First-principles data

At the r2SCAN level, SrMgSi (space group Pnma) (+2% uniaxial strain along [100], other dimensions held) shows an energy difference ΔE with respect to the unstrained lattice of 3.121 meV atom⁻¹ and a uniaxial tensile stress (negative in compression) of 2.000 GPa.
According to r2SCAN, Mg2Hg3Zn2Te7 (space group R3m) (-2.25% biaxial strain in the (10-10) plane, other dimensions held) has an energy difference ΔE with respect to the unstrained lattice of 10.84 meV atom⁻¹ and a half-trace of the in-plane stress tensor (compression negative) of -2.421 GPa.
According to rigid-ion Morse (force field), cubic SnO2 (space group Pa-3, #205) (strained +3.38% in shear between [110] and [001]) has an energy difference ΔE with respect to the unstrained lattice of 4.824 meV atom⁻¹ and a shearing stress of 4.089 GPa.
According to PET-MAD-S 1.6 (machine-learned potential), L10 AuCu (space group P4/mmm) (+0.8% uniaxial strain along [110]) has an energy difference ΔE with respect to the unstrained lattice of 0.128 meV atom⁻¹ and a uniaxial tensile stress (negative in compression) of 0.359 GPa.
At the EAM (force field) level, Ta7W (space group C2/m) (+4.5% shear strain between [010] and [001]) shows an energy difference ΔE with respect to the unstrained lattice of 10.30 meV atom⁻¹ and a shearing stress of 4.160 GPa.
At the PBEsol level, the Zr-Ru-Pt compound Zr3Ru2Pt (space group P4/mmm, #123) ((001)-plane biaxial strain: +1%) (remark: doubtful) shows an energy difference ΔE with respect to the unstrained lattice of 2.591 meV atom⁻¹.
According to PBEsol, Al3BNP3 (space group Cm, #8) ((010)-plane biaxial strain: +1%) has an energy difference ΔE with respect to the unstrained lattice of 2.163 meV atom⁻¹ and a half-trace of the in-plane stress tensor (compression negative) of 2.310 GPa.
At the r2SCAN level, the lanthanum yttrium aluminum oxide LaYAl2O6 (space group Imm2, #44) (uniaxial strain ε = +0.8% along [100]) shows an energy difference ΔE with respect to the unstrained lattice of 0.659 meV atom⁻¹ and a uniaxial tensile stress (negative in compression) of 2.739 GPa.